Simulation summary

When a full inhibitor layer of benzenethiol (bound by PhSH → C6H5S* + ½ H2) on bare W(110) (1.48 nm² cell, 2.0 molecules per nm²) is calculated with optB88-vdW//r2SCAN+rVV10 (remark: r2SCAN+rVV10 missed its lab check on layers' densities and losses), the mean reaction energy per molecule is -3.98 eV.
We ran r2SCAN+rVV10 on a full inhibitor layer of tris(dimethylamino)(methyl)silane (bound by SiMe(NMe2)3 → SiC7H20N3* + ½ H2) on clean TiN(100) surface (surface cell area 1.78 nm², 1.1 molecules nm⁻²) (remark: this method missed its lab check on layers' densities and losses; its electronic state is in doubt; this layer may not form) and found that its mean reaction energy per molecule is -0.98 eV.
When a full inhibitor layer of (dimethylamino)trimethylsilane (bound by SiMe3(NMe2) → SiC5H14N* + ½ H2) on uncovered cubic TaN(100) in a distorted form (surface cell area 1.54 nm², 1.9 molecules nm⁻²) is calculated with RPBE//r2SCAN+rVV10 (remark: r2SCAN+rVV10 missed its lab check on layers' densities and losses; its electronic state is in doubt), the mean reaction energy per molecule is 0.58 eV.
When a full inhibitor layer of (3-aminopropyl)triethoxysilane (bound by APTES + H* → SiC7H18NO2* + C2H6O) on amorphous HfO₂ surface with an OH density of 6.7 nm⁻² (surface cell area 1.19 nm², 1.7 molecules nm⁻²) is calculated with optB88-vdW//r2SCAN+rVV10 (remark: r2SCAN+rVV10 missed its lab check on layers' densities and losses; one patch of a glass that a learned potential made), the mean reaction energy per molecule is -1.62 eV.
When a full inhibitor layer of (dimethylamino)trimethylsilane (bound by SiMe3(NMe2) + H* → SiC3H9* + C2H7N) on Si₀.₅Ge₀.₅(100) with Si-OH and Ge-H on every dimer, zigzagging between the two sides of the row (surface cell area 1.22 nm², 3.3 molecules nm⁻²) is calculated with r2SCAN+rVV10 (remark: this method missed its lab check on layers' densities and losses), the mean reaction energy per molecule is -0.99 eV.
When a full inhibitor layer of aniline (bound by aniline → C6H6N* + H*) on bare CoSi2(111), ending in a Si-Co-Si trilayer (1.10 nm² cell, 3.6 molecules per nm²) is calculated with r2SCAN+rVV10 (remark: this method missed its lab check on layers' densities and losses), the mean reaction energy per molecule is -1.67 eV.
We ran optB88-vdW//r2SCAN+rVV10 on a full inhibitor layer of aniline (bound by aniline → C6H6N* + ½ H2) on bare (111) face of rhodium (surface cell area 0.99 nm², 3.0 molecules nm⁻²) (remark: r2SCAN+rVV10 missed its lab check on layers' densities and losses; its electronic state is in doubt) and found that its mean reaction energy per molecule is -1.17 eV.
When a full inhibitor layer of trimethoxy(phenyl)silane (bound by SiPh(OMe)3 + H* → SiC8H11O2* + CH4O) on amorphous Al₂O₃ surface with an OH density of 7.2 nm⁻² (surface cell area 1.11 nm², 1.8 molecules nm⁻²) is calculated with r2SCAN+rVV10 (remark: this method missed its lab check on layers' densities and losses; one patch of a glass that a learned potential made; sensitive to the site; the full layer is bonded otherwise than a lone molecule; the slab has a lower form), the mean reaction energy per molecule is -1.09 eV.